DFT results

With r2SCAN, we obtain for Sn₂Pt₂Ca (P2₁/m, No. 11) a bare Drude plasma energy of 4.39 eV, an unscreened plasma energy (minimum over polarisation directions) of 3.16 eV, a lowest plasmon frequency of 12.28 eV, a localized surface plasmon resonance quality factor −ε1/ε2 at 633 nm of 0.72, a solar absorptance αs (opaque) of 35 % and a light transmittance τv of a 10 nm layer of 32 %.

With r2SCAN, we obtain for Ni₂MgSc₂ (Immm, No. 71) a bare Drude plasma energy of 4.17 eV, an unscreened plasma energy (minimum over polarisation directions) of 3.12 eV, a lowest plasmon frequency of 12.88 eV, a localized surface plasmon resonance quality factor −ε1/ε2 at 633 nm of 0.15, a solar absorptance αs (opaque) of 41 % and a light transmittance τv of a 10 nm layer of 28 %.